Calculated properties

ωB97X-D3(BJ) predicts that the gas-phase addition pathway from WO2Cl2 + SiH4 to W(SiH3O)(OH)Cl2 has a q_Hirshfeld(W) in the product of 0.64 e and a q_Hirshfeld(Si) in the product of 0.41 e.